NiTa2Te2O10 (P-1) (at 300 K) was studied in r2SCAN+U, where its lattice thermal conductivity along the a axis within a single 100 nm grain equals 3.1 W/(m·K), its phonon thermal conductivity in the b direction inside one 100 nm grain equals 3.1 W/(m·K) and its κ<sub>L</sub> ∥ c (within one 100 nm grain) equals 3.8 W/(m·K).

Within r2SCAN+rVV10, Ca<sub>2</sub>SnBr<sub>6</sub> (P-31m, #162) is found to have a ΔE<sub>f</sub> of -1.79 eV per atom.